Simulation summary

crystal; system; theory; remark; bond distance R_O–O [angstrom]; highest harmonic vibrational frequency of the defect atoms (host fixed) [1/cm]; average net Bader charge on that O [e]
O_i in low-density a-InGaZnO4 (ρ = 5.53 g/cm³); charge 0, as a peroxide ion, with O bonded to Ga at 1.94 Å, In at 2.19 Å, and O bonded to Ga at 2.02 Å, In at 2.14 Å; r²SCAN; a learned potential made the glass; 1.451; 945; -0.70